amorphous InGaZnO4 bearing 6.9 OH groups per square nanometer, surface Ga atom (bonded to 3 O, and to N of the adsorbate; 1.0 Å below the adsorbate-free surface's top heavy atom) beside the adsorbed product of the step O-Ta(NMe2)4* + H2O → O-Ta(NMe2)3(OH)* + HNMe2 (earlier: Ta(NMe2)5 binds at O-H and loses NMe2 as HNMe2), θ = 0.86 nm⁻² by PBEsol ΔSCF on r2SCAN+rVV10 geometries (remark: its lab check passed, but had no case like this; one small patch, and a learned potential made the glass; the surface is metastable, as it has a lower form; the product may have lower forms) => gallium 2p3/2 core-electron binding energy shift (ΔCEBE) from the same level in the substrate 0.21 eV
low-cristobalite SiO2(101) with 4.9 single silanol groups per square nanometre, reaction O-H* + SbBr3 → O-SbBr2* + HBr (first ligand exchange), surface supercell of 1.63 nm² by r2SCAN+rVV10 => Bader charge of the reacting O atom at the transition state -1.43 e, Bader charge of the reacting H atom at the transition state 0.45 e, Bader charge of the reacting Sb atom at the transition state 1.57 e, Bader charge of the reacting Br atom at the transition state -0.50 e
germanium (Ge), pair made of a F interstitial defect and a Ge vacancy, at the measured lattice, charge 0, spin 1/2, about Cs symmetry, nucleus: Ge with 4 Ge at 2.45 Å, 4.0 Å from the atom with the most spin by r2SCAN on HSE06 geometries (remark: sensitive to the k-mesh) => net unpaired spin inside the atomic Voronoi polyhedron 0.043 electrons
hexagonal lanthanum sesquioxide, pair made of La-site Y and La-site Sr, defect charge of -1 by r2SCAN (remark: such values missed their lab check) => defect-induced change in the 1s binding energy of one oxygen atom 3.4 Å from the center of the defect (initial-state model, relative to the perfect crystal) -0.12 eV, defect-induced change in the 1s binding energy of one oxygen atom 3.5 Å from the center of the defect (initial-state model, relative to the perfect crystal) -0.21 eV, defect-induced change in the 1s binding energy of one oxygen atom 4.0 Å from the center of the defect (initial-state model, relative to the perfect crystal) -0.14 eV, defect-induced change in the 1s binding energy of one oxygen atom 4.1 Å from the center of the defect (initial-state model, relative to the perfect crystal) -0.09 eV, defect-induced change in the 1s binding energy of one oxygen atom 4.2 Å from the center of the defect (initial-state model, relative to the perfect crystal) -0.30 eV, defect-induced change in the 1s binding energy of one oxygen atom 4.3 Å from the center of the defect (initial-state model, relative to the perfect crystal) -0.12 eV
AlCTi2 (#194), C-site Pd by optB86b-vdW on r2SCAN geometries (remark: not checked against measurements) => dissolution energy of Pd with bulk Pd and diamond as reference states 5.70 eV
glassy ZrO2, reaction Zr-O + CH3OH → Zr-OCH3 + H-O of one molecule with one Zr-O bond, final state of the reaction at one typical site: 2.13 Å bond, attacked Zr with 6 O neighbors, leaving O with 3 Zr neighbors, angles to the bond 110° and 143° by r2SCAN+rVV10 (remark: a learned potential made the glass; other bonds change too; the molecule splits at another bond first; the attacked bond doesn't fully break) => Zr(attacked)–O(leaving) distance 2.25 Å, Zr···O separation of the attacked centre and the guest molecule's O 2.04 Å, distance between the attacking molecule's oxygen and the transferring hydrogen 3.15 Å, r(leaving O···transferred H) 1.01 Å
amorphous In-Ga oxide (In:Ga = 1:5), Ga atom (bonded to 4 O; 3.39 Å from the defect) at an O vacancy (charge 0; the missing O was bonded to 3 Ga; nearest metals Ga at 1.4 Å, Ga at 1.8 Å, Ga at 2.2 Å, Ga at 3.4 Å and Ga at 3.4 Å) by r2SCAN (remark: not checked against measurements; a learned potential made the glass; with the core hole its sign may differ) => initial-state Ga 1s core-level shift (CLS) from the mean Ga binding energy in the defect-free film -0.01 eV, Ga 1s binding energy shift without final-state effects, relative to the same atom in the absence of the defect 0.31 eV
the transition state for diffusion of P into the Ru(10-11) surface, 1.5 P atoms/nm², between its most stable site on the surface and that 2.15 to 4.3 Å deep by rev-vdW-DF2 (remark: the saddle leads to a state with a displaced host atom) => P z-coordinate relative to the top atoms of the clean slab (positive towards vacuum) -2.97 Å, P–Ru NN distance 2.11 Å, AIM atomic charge q_P 0.18 e
bond cleavage in WCl6* forming WCl5* + Cl* on Si-terminated tetragonal WSi2(112) after preadsorption of 6.4 Cl atoms nm⁻², A = 1.24 nm² by harmonic transition-state theory on RPBE//rev-vdW-DF2 (remark: the layer has a lower arrangement that the search missed; the barrier may be too high, as the path starts above the reactants' lowest state; the surface itself rearranges; the layer rearranges into a higher form than its reference, and a lower one may exist; may include a further rebuilding of the surface; any barrier to entering the layer is left out; may be too fast, as any rise to the separated fragments isn't counted) => log10 of the reactive sticking coefficient at 300 °C, neglecting site blocking by the layer -16.6
non-crystalline In-Ga oxide of metal composition In:Ga = 1:2, O atom (bonded to 1 In and 2 Ga; 2.23 Å from the defect) at an O vacancy with one H 2.7 Å away (charge -1; as H on metal; the missing O was bonded to 1 In and 2 Ga; the metals nearest to the vacant site are Ga at 0.8 Å, In at 2.3 Å, Ga at 2.8 Å, Ga at 3.2 Å and Ga at 3.5 Å) by LAK on r2SCAN geometries (remark: such values missed their lab check; a learned potential made the glass; metals trap two of the electrons, and in HSE06 such forms are almost never as stable as charge +1) => ¹⁷O QCC (C_Q) 5.24 MHz
clean silicon (111) surface with its 2×2 adatom–rest-atom reconstruction, reacted GaMe3 (split into C2H6Ga (on Si) and CH3 (on Si)), θ = 0.65 nm⁻² by r2SCAN on r2SCAN+rVV10 geometries (remark: the real surface's full reconstruction is left out; other products may be lower) => ΔE_vac (adsorbate-covered minus adsorbate-free surface) -0.47 eV
amorphous In-Zn oxide (In:Zn = 1:1), O atom (bonded to 3 In and 1 Zn; 3.31 Å from the defect) at an O vacancy with one H 3.4 Å away (charge -1; as H on metal; the missing O was bonded to 3 In and 1 Zn; the metals nearest to the vacant site are Zn at 1.6 Å, In at 1.9 Å, In at 1.9 Å, In at 2.8 Å and In at 3.4 Å) by LAK on r2SCAN geometries (remark: such values missed their lab check; a learned potential made the glass; it may ionize in a larger cell; metals trap two of the electrons, and in HSE06 such forms are almost never as stable as charge +1; the sign means little, as η is near 1) => ¹⁷O QCC (C_Q) 2.10 MHz
pre-reactive complex for gas-phase ligand exchange between YCl3 and Zn(C2H5)2 to form Y(C2H5)Cl2 and Zn(C2H5)Cl, singlet state by ωB97X-D3(BJ) => Y-Cl bond length (bond that breaks during the reaction) 2.49 Å, Y-Cl Mayer bond order (bond broken by the reaction) 0.84, Zn-C bond length (bond that breaks during the reaction) 2.11 Å, Zn-C Mayer bond order (bond broken by the reaction) 0.65, d(Y–C) for the bond formed by the reaction 2.42 Å, Y–C Mayer BO (bond made in the reaction) 0.42
pristine Co(0001), C atom (bonded to H and 2 C, and to 2 Co of the surface) of intact adsorbed benzotriazole, θ = 1.19 nm⁻² by r2SCAN ΔSCF on r2SCAN+rVV10 geometries (remark: not checked against measurements) => core-level C 1s binding-energy shift (relative to C bonded to H and 2 C in gaseous benzotriazole, 1.38 and 1.40 Å from its heavy neighbours, after adding the adsorbate-free surface's work function) -0.70 eV, initial-state part of the C 1s shift (relative to C bonded to H and 2 C in gaseous benzotriazole, 1.38 and 1.40 Å from its heavy neighbours, after adding the adsorbate-free surface's work function) 2.13 eV, final-state (screening) part of the C 1s shift (relative to C bonded to H and 2 C in gaseous benzotriazole, 1.38 and 1.40 Å from its heavy neighbours, after adding the adsorbate-free surface's work function) -2.83 eV
bilayer of WSiGeN4 (N-Si-N-W-N-Ge-N from the bottom) in AbBcBbA CbBaBbC stacking, site letters run upward through the stack, cations lowercase and anions uppercase by optB86b-vdW (remark: not checked against measurements) => stacking energy relative to AbBcBbA BaAcAaB 40.32 meV per unit cell, distance from the top atomic plane of the lower layer to the bottom atomic plane of the upper layer 3.048 Å, ΔV (top vacuum − bottom vacuum) -978.6 mV, ω_shear (rigid layers) 8.3 1/cm, ω_LBM (rigid layers) 24.1 1/cm
h-boron nitride, pair made of a N-on-B antisite defect and a B-on-N antisite defect, at the measured lattice, charge +1, spin 1/2, about Cs symmetry, nucleus: N with 1 N at 1.34 Å and 2 B at 1.45 to 1.54 Å, with the most spin by DD-PBE0 on HSE06 geometries => isotropic part of the nitrogen-14 hyperfine tensor 14.8 MHz, ¹⁴N anisotropic hyperfine constant b (A∥ = a + 2b) 20.4 MHz, net unpaired spin inside the atomic Voronoi polyhedron 0.362 electrons